* an isolated pair of neutral Ne and W atoms, lowest electronic state found, relative to the separate atoms: scalar-relativistic Hartree-Fock (remark: not checked against measurements) interaction energy (0.6 Å apart) 589.4 eV, interaction energy (0.7 Å apart) 333.5 eV
* amorphous SiO₂ with a surface OH density of 4.1 nm⁻², Cl atom (in BCl2; bonded to B; one of 2 alike) of the adsorbed product of the step O-H* + BCl3 → O-BCl2* + HCl, coverage 0.69 per nm²: HSE06 ΔSCF on r²SCAN+rVV10 geometries (remark: not checked against measurements; one small patch, and a learned potential made the glass; the surface is metastable, as it has a lower form; the product may have lower forms) core-level Cl 2p3/2 binding-energy shift (relative to Cl bonded to B in gaseous BCl3) -0.74 eV